DFT results

Compound  System  Functional  Remark  Isotropic ¹¹B hyperfine coupling constant [MHz]  Axial part b of the boron-11 hyperfine tensor (where A∥ = a + 2b) [MHz]
hexagonal BN  aluminum–carbon complex (Al_B–C_B), at the measured lattice, charge 0, spin 1/2, about C1 symmetry, nucleus: B with 3 N at 1.41 to 1.49 Å, 2.58 Å from the atom with the most spin  HSE06 hybrid DFT  in a test radical the isotropic part was over 25% off the all-electron value  3.02  2.47